{"compound": "marcasite FeS2", "space_group": "Pnnm", "system": "+0.75% biaxial strain in the (001) plane", "method": "HSE06 hybrid DFT", "computed band-gap energy [eV]": 2.28}
{"compound": "TiSi3C4", "space_group": "#160", "method": "HSE06 hybrid DFT", "computed band-gap energy [eV]": 1.85}
{"compound": "sphalerite ZnSe", "system": "-0.5% [110] uniaxial strain", "method": "SCAN", "computed band-gap energy [eV]": 1.84, "experiment": "unstrained ZnSe (zincblende, F-43m): band gap = 2.7 eV (298 K)"}
{"compound": "Zr2CN", "space_group": "#156", "method": "r2SCAN meta-GGA", "computed band-gap energy [eV]": 0.00}